Computed values

Formula; Symmetry; System; Method; Remark; Result; measured
trigonal MoS4Se2Te2W3; P3m1; neutral Mo antisite on the Se site (MoSe) (site 2 of 2), 36-atom cell; r²SCAN+rVV10; doubtful: the moment doesn't fit the electron count, so bands are partly filled on this k-mesh; "M_tot per cell 1.7 μB; maximum site-projected spin moment 1.518 μB"; -
trigonal HfTe6Ti2; P-31m; 2D slab, 1 layer; SCAN+rVV10; doubtful: it includes the strain energy of another functional's geometry; formation energy -0.70 eV per atom; -
(110)-oriented orthorhombic InN4ScY2 surface; Pmm2; 8.4 Å film; vdW-DF3-opt2; -; conduction band minimum below the vacuum level 3.47 eV; -
tetragonal Ge3Ir4MgSr2; P-4m2; neutral C interstitial (C_i), 30-atom cell; HSE; -; DOS near EF (about ±0.4 eV) 0.307 states/eV per atom; -
rhombohedral C4NbTaTi2; R-3m; -; BEEF-vdW; -; DOS near EF (about ±0.4 eV) 0.310 states/eV per atom; -
AgPbI3; Cmc21; sheet, 2 layers; r²SCAN+D3(BJ); -; cleavage energy Ecl 0.20 J/m2; -
BaSr; P63/mmc; K substituting for Ba, 1 in 18; r²SCAN+D3(BJ)-ATM; -; DOS near EF (about ±0.4 eV) 1.437 states/eV per atom; -
orthorhombic BrO2U; Cmcm; 2D slab, 2 layers; TASK; -; total magnetic moment per atom 0.25 μB per atom; -
(001)-oriented triclinic CuO4Sr surface; P-1; 18.4 Å film; r²SCAN+D3(BJ); -; surface formation energy 0.80 J/m2; -
triclinic S3SeSnZr; P1; W replacing Sn (WSn) (5-fold site), 1 in 4; r²SCAN-L; doubtful: it includes the strain energy of another functional's geometry; energy of substitution -0.09 eV; -
ε-Ti2N; P42/mnm; (110) surface, 10.4 Å film; HSE; -; DOS near EF (about ±0.2 eV) 0.425 states/eV per atom; -
CuSn2SeS3; R-3m; neutral S vacancy, 28-atom cell; LDA; -; DOS near EF (about ±0.4 eV) 0.285 states/eV per atom; -
AgCo2NiF8; -; (010) film, about 10 Å thick (on the ordered crystal's own axes), with Cl for the outermost F; PBEsol+DMFT; -; "max. long-lived d moment (PM state) 2.906 μB; maximum instantaneous local moment of a d shell 2.922 μB"; -
orthorhombic Al2AsGa4P4Sb; Cmmm; -; GGA-PBEsol; -; formation energy -0.04 eV per atom; -
(11-20)-oriented trigonal HfN4Nb2Zr surface; P3m1; 4.6 Å film; HSE; doubtful: it includes the strain energy of another functional's geometry; surface formation energy 2.52 J/m2; -
columbite O2Ti; -; Co replacing Ti (CoTi), 6.25% Co; HSE12; -; "computed occupied-unoccupied gap 2.129 eV; M_tot per cell 1 μB; maximum site-projected spin moment 1.262 μB"; -
orthorhombic GaHfTa; Ima2; -; r²SCAN; -; computed band-gap energy 0.00 eV; -
hexagonal Ir3Ti; P6_3/mmc; Mo replacing Ti (MoTi), 1 in 6; HSE; -; energy of substitution 0.97 eV; -
monoclinic NbO10V3; Pm; -; r²SCAN+D3(BJ); -; effective mass of electrons 2.73 m_0; -
InAlGa2P3Sb; Pm; -; GGA-PBEsol; -; "polycrystalline longitudinal elastic wave velocity vl 5.225 km/s; S-wave velocity of the polycrystalline material 2.929 km/s; Debye temperature from elastic constants 339.0 K"; -
cinnabar-type HgSe; -; Cu replacing Hg (CuHg), 1 in 12; HSE; -; "computed largest spacing between adjacent energy levels near the Fermi level 0.997 eV; computed occupied-unoccupied gap 0.000 eV"; undoped HgSe (F-43m): band gap 0.0 eV (zero-gap material)
tetragonal Ag5InSr; I-4m2; -; r²SCAN; -; DOS near EF (about ±0.2 eV) 0.355 states/eV per atom; -
tetragonal AsIn2La5; I4/mcm; neutral missing La atom (VLa) (14-fold site), 32-atom cell, from the pure elements; r²SCAN+SOC; doubtful: it includes the strain energy of another functional's geometry; E_f 1.43 eV; -
hexagonal CoNb2Ni3; P6_3/mmc; Fe replacing Co (FeCo), 1 in 6; optPBE-vdW; doubtful: it includes the strain energy of another functional's geometry; energy of substitution -0.03 eV; -